## CoNiZn2 (Cmmm, No. 65)
r2SCAN results
(ρλ)_max (worst transport axis): 16.6 ×10⁻¹⁶ Ω m²
spin polarization P of the electric current: 62 %

## La5Si3N (I4/mcm, No. 140)
r2SCAN results
(ρλ)_max (worst transport axis): 71.3 ×10⁻¹⁶ Ω m²
spin polarization P of the electric current: 55 %